DFT results

Q: What does PBE+D3(BJ) give for a two-dimensional structure of BiSnSbTe4?
A: The theoretical widest band gap in the vicinity of the Fermi level is 0.682 eV and the theoretical HOMO-LUMO energy gap ΔE_HL is 0.682 eV.

Q: What does r²SCAN give for beta-Si3N4?
A: The theoretical band gap E_g is 4.99 eV.
When Si3N4 (amorphous) is measured, the band gap is 5.0 eV (stoichiometric).

Task: estimate the GGA-PBEsol result for Mg3SSe2 (P3m1).
Answer: volume 24.9 Å³/atom

Q: What does LDA give for B2CTe (P3m1)?
A: The volume is 12.2 Å³/atom.

Q: What does GGA-PBEsol give for the (10-10) facet of CV2 (P-3m1) (5.0 Å film)?
A: The mean nearest-neighbor separation is 1.966 Å, the film thickness (nucleus to nucleus) is 3.593 Å and the shortest nearest-neighbor distance is 1.940 Å.

Task: estimate the GGA-PBE result for the (100) facet of FeTiSb4 (I422) (13.3 Å film).
Answer: density of states within about 0.2 eV of the Fermi energy 0.590 states/eV per atom, spin polarisation near the Fermi level -22.65 % and maximum local spin moment 2.525 μB

Task: estimate the BLYP result for a two-dimensional structure of ordered InBr0.5Cl0.5 (remark: doubtful: the cell and its end members may not have kept one structure).
Answer: alloy formation energy referenced to the corresponding InCl and InBr sheets 5.866 meV/atom

Q: What does rev-vdW-DF2 give for the (110) facet of Ru2TaTi (P4/mmm) (8.7 Å film)?
A: The electron work function is 4.75 eV.

Task: estimate the GGA-PBEsol result for the (010) facet of Zr2HfN3 (Immm) (4.5 Å film).
Answer: mean nearest-neighbor separation 2.216 Å, film thickness (nucleus to nucleus) 2.359 Å and shortest nearest-neighbor distance 2.170 Å

Q: What does GGA-PBEsol give for the (11-20) facet of CdGeN2 (P3m1) (6.6 Å film)?
A: The EA is 4.94 eV.

Task: estimate the PBE+D3(BJ) result for InAuNI (C2).
Answer: volume 24.5 Å³/atom

Q: What does LAK give for a sheet of SnSSe (P3m1) (2 layers) (remark: doubtful)?
A: The ionization potential (IP) is 6.78 eV.